InGa2Al2As4P in Cm, monoclinic by MACE-MPA-0 (machine-learned potential) → volume 24.0 Å³ per atom